DFT results

crystal & system & method & remark & activation barrier from the separately adsorbed reactants [eV] \\
\hline
adsorbed NH$_3$ + adsorbed Cl → adsorbed NH$_2$ + adsorbed HCl on Si-terminated C54-TiSi$_2$(111) & - & RPBE//rev-vdW-DF2 & - & 1.00 \\
reaction H2* + Cl* → HCl* + H* on Mo/Si-terminated tetragonal MoSi2(110) & - & optB88-vdW//rev-vdW-DF2 & the same calculation in rev-vdW-DF2 missed its lab check & 1.35 \\
reaction CH$_2$C* + O* → CHC* + OH* on the Ru(10-15) surface & - & optB88-vdW//rev-vdW-DF2 & the same calculation in rev-vdW-DF2 missed its lab check & 1.52 \\
reaction Rh(hfac)(CO)2* + O* → Rh(CF3C(O)CC(CF3)O)(CO)2* + OH* on Rh(111) & hfac: hexafluoroacetylacetonate & RPBE//rev-vdW-DF2 & - & 1.77 \\